Calculated properties

AmVSi2O7 (C2) by r2SCAN+U shifted to the HSE06 gap → photon energy at which the direct absorption coefficient reaches 1 μm⁻¹ 2.96 eV, calculated onset–gap separation (E_onset − E_gap) 0.09 eV, photon energy at which the direct absorption coefficient reaches 10 μm⁻¹ 3.53 eV, α_dir(589 nm) 0.00 per μm, photovoltaic efficiency limit of a 0.5 μm film from direct optical transitions 4.4 %
TlPbBr2Cl (Cmcm, No. 63) by r2SCAN shifted to the HSE06 gap with spin–orbit coupling → photon energy at which the direct absorption coefficient reaches 1 μm⁻¹ 2.93 eV, calculated onset–gap separation (E_onset − E_gap) 0.12 eV, photon energy at which the direct absorption coefficient reaches 10 μm⁻¹ 3.44 eV, α_dir(589 nm) 0.00 per μm, photovoltaic efficiency limit of a 0.5 μm film from direct optical transitions 5.3 %
CsSrInBr6 (P312, No. 149) by r2SCAN+rVV10 shifted to the HSE06 gap → photon energy at which the direct absorption coefficient reaches 1 μm⁻¹ 4.28 eV, calculated onset–gap separation (E_onset − E_gap) 0.19 eV, photon energy at which the direct absorption coefficient reaches 10 μm⁻¹ 4.48 eV, α_dir(589 nm) 0.00 per μm, photovoltaic efficiency limit of a 0.5 μm film from direct optical transitions 0.0 %
RbCa2Br5 (Immm) by r2SCAN+rVV10 shifted to the HSE06 gap → photon energy at which the direct absorption coefficient reaches 1 μm⁻¹ 5.30 eV, calculated onset–gap separation (E_onset − E_gap) 0.22 eV, photon energy at which the direct absorption coefficient reaches 10 μm⁻¹ 5.69 eV, α_dir(589 nm) 0.00 per μm, photovoltaic efficiency limit of a 0.5 μm film from direct optical transitions 0.0 %
NaSn2F5 (P42/nbc, No. 133) by r2SCAN shifted to the HSE06 gap → photon energy at which the direct absorption coefficient reaches 1 μm⁻¹ 4.80 eV, calculated onset–gap separation (E_onset − E_gap) 0.33 eV, photon energy at which the direct absorption coefficient reaches 10 μm⁻¹ 5.06 eV, α_dir(589 nm) 0.00 per μm, photovoltaic efficiency limit of a 0.5 μm film from direct optical transitions 0.0 %
NaLiHg2F6 (R-3, No. 148) by r2SCAN shifted to the HSE06 gap → photon energy at which the direct absorption coefficient reaches 1 μm⁻¹ 4.27 eV, calculated onset–gap separation (E_onset − E_gap) 0.30 eV, photon energy at which the direct absorption coefficient reaches 10 μm⁻¹ 4.93 eV, α_dir(589 nm) 0.00 per μm, photovoltaic efficiency limit of a 0.5 μm film from direct optical transitions 0.0 %
C4H10Cl2NOP (P21/c) by r2SCAN+rVV10 shifted to the HSE06 gap → photon energy at which the direct absorption coefficient reaches 1 μm⁻¹ 6.04 eV, calculated onset–gap separation (E_onset − E_gap) 0.12 eV, photon energy at which the direct absorption coefficient reaches 10 μm⁻¹ 6.24 eV, α_dir(589 nm) 0.00 per μm, photovoltaic efficiency limit of a 0.5 μm film from direct optical transitions 0.0 %
K2Ag2NiCl6 (C2/m, No. 12) by r2SCAN+U+rVV10 shifted to the HSE06 gap → photon energy at which the direct absorption coefficient reaches 1 μm⁻¹ 3.86 eV, calculated onset–gap separation (E_onset − E_gap) 0.13 eV, photon energy at which the direct absorption coefficient reaches 10 μm⁻¹ 5.76 eV, α_dir(589 nm) 0.00 per μm, photovoltaic efficiency limit of a 0.5 μm film from direct optical transitions 0.2 %
Ba3OSe2 (C2/c, No. 15) by r2SCAN+rVV10 shifted to the HSE06 gap → photon energy at which the direct absorption coefficient reaches 1 μm⁻¹ 3.61 eV, calculated onset–gap separation (E_onset − E_gap) 0.05 eV, photon energy at which the direct absorption coefficient reaches 10 μm⁻¹ 3.90 eV, α_dir(589 nm) 0.00 per μm, photovoltaic efficiency limit of a 0.5 μm film from direct optical transitions 0.8 %
RbTaOCl4 (C2) by r2SCAN+rVV10 shifted to the HSE06 gap → photon energy at which the direct absorption coefficient reaches 1 μm⁻¹ 4.38 eV, calculated onset–gap separation (E_onset − E_gap) 0.15 eV, photon energy at which the direct absorption coefficient reaches 10 μm⁻¹ 4.51 eV, α_dir(589 nm) 0.00 per μm, photovoltaic efficiency limit of a 0.5 μm film from direct optical transitions 0.0 %
double perovskite NaCa2IO6 by r2SCAN shifted to the HSE06 gap → photon energy at which the direct absorption coefficient reaches 1 μm⁻¹ 5.38 eV, calculated onset–gap separation (E_onset − E_gap) 0.48 eV, photon energy at which the direct absorption coefficient reaches 10 μm⁻¹ 5.84 eV, α_dir(589 nm) 0.00 per μm, photovoltaic efficiency limit of a 0.5 μm film from direct optical transitions 0.0 %
Mg4Mn9O13 (R3m, No. 160) by r2SCAN+U shifted to the HSE06 gap → photon energy at which the direct absorption coefficient reaches 1 μm⁻¹ 4.02 eV, calculated onset–gap separation (E_onset − E_gap) 0.79 eV, photon energy at which the direct absorption coefficient reaches 10 μm⁻¹ 4.88 eV, α_dir(589 nm) 0.00 per μm, photovoltaic efficiency limit of a 0.5 μm film from direct optical transitions 0.2 %